First-principles data

RS-DDH predicts that an Al-on-Te substitution in BaH$_{2}$TeO$_{2}$F$_{4}$ [Pmn2$_{1}$] (1 in 4) has a calculated gap between filled and empty levels of 3.808 eV, a net spin moment of the cell of 1 μB and a largest spin moment on one atom of 0.185 μB.